DFT results

At the AK13 level, BaCr2O5 [Pmmn] (+1.5% uniaxial strain along [001]) shows a net magnetic moment μ of 0.0 μ_B/atom.
At the rMS-RPBEl level, Al3Pt2U [P6/mmm, hexagonal] (remark: not the ground state) shows a net magnetic moment μ of 0.3 μ_B/atom.
At the WC level, Gd3CaSe4 [Cmmm, orthorhombic] (remark: not the ground state) shows a net magnetic moment μ of 2.6 μ_B/atom.
According to r²SCAN, Co3Pd4Ni [Pmm2] (-0.5% uniaxial strain along [010]) has a net magnetic moment μ of 1.0 μ_B/atom.
According to PBEsol, GaCo5C2 [Immm, orthorhombic] has a net magnetic moment μ of 0.0 μ_B/atom.
According to PBEsol, MnPd3Zn4 [P4/mmm] (-1% biaxial strain in the (001) plane) has a net magnetic moment μ of 0.3 μ_B/atom.
According to rSCAN, InFeHf2 [P4/mmm, tetragonal] has a net magnetic moment μ of 0.1 μ_B/atom.
At the PBEsol level, Ni8Co4Fe [C2/m, monoclinic] (pressurized to 4 GPa) shows a net magnetic moment μ of 1.1 μ_B/atom.
According to PBEsol, CoUP2 [P4/nmm, tetragonal] (+3% [001] uniaxial strain, lateral dimensions fixed) has a net magnetic moment μ of 0.5 μ_B/atom.
At the LDA+U level, Pb3MnO8 [R-3m, rhombohedral] shows a net magnetic moment μ of 0.2 μ_B/atom.
According to SOGGA11, HgFeLa2O6 [R-3, rhombohedral] (57% unlike-species pairs, R-3 ordering) (remark: doubtful) has a net magnetic moment μ of 0.2 μ_B/atom.
At the LDA level, Cu2PdCo2 [C2/m, monoclinic] (↑↑↓) shows a net magnetic moment μ of 0.3 μ_B/atom.
At the AM05 level, VMgN2 [P6_3/mmc, hexagonal] (in the MgMoN2 lattice) shows a net magnetic moment μ of 0.2 μ_B/atom.
At the LDA level, Ga5RuU [P4/mmm, tetragonal] (remark: not the ground state) shows a net magnetic moment μ of 0.2 μ_B/atom.
At the SCAN+rVV10 level, CuCo [P-3m1, trigonal] (pressurized to 10 GPa) shows a net magnetic moment μ of 0.9 μ_B/atom.
At the PBEsol level, Fe4N3 [I4/mmm, tetragonal] shows a net magnetic moment μ of 1.1 μ_B/atom.
At the OFR2 level, VCoSi [P-62m] (on the lattice of MnCoSi) shows a net magnetic moment μ of 0.3 μ_B/atom.
According to vdW-DF2, Fe4Co2PtNi3 [Amm2] (at 12 GPa) has a net magnetic moment μ of 1.5 μ_B/atom.
According to HSE06, Mn2AgSbTe4 [I-42m, tetragonal] (remark: not the ground state) has a net magnetic moment μ of 1.2 μ_B/atom.
According to r2SCAN+rVV10, Sn4VS6Se4 [P3m1, trigonal] has a net magnetic moment μ of 0.1 μ_B/atom.
At the optB86b-vdW+SOC level, AgNiPt4 [P4/mmm, tetragonal] (AFM stacking of FM (110) layers) shows a net magnetic moment μ of 0.0 μ_B/atom.
According to r²SCAN, PtCo2 [P-3m1, trigonal] has a net magnetic moment μ of 1.3 μ_B/atom.
According to HISS, SnVO2 [R-3m, rhombohedral] has a net magnetic moment μ of 0.5 μ_B/atom.
According to PBEsol, InVO3 [P6_3/mmc, hexagonal] (in the VGaO3 lattice) has a net magnetic moment μ of 0.4 μ_B/atom.